DFT results

rhodium (Rh) (Fm-3m), molybdenum as a solute on the (111) face, unreconstructed, with the B step (close-packed, with a triangular microfacet), on the vicinal (332) surface with terraces 12.3 Å wide, one Mo per 8.0 Å of step, with Mo in place of a step-edge Rh atom
functional: RPBE on rescaled PBEsol geometries
magnetic moment of Mo: 0.0 μB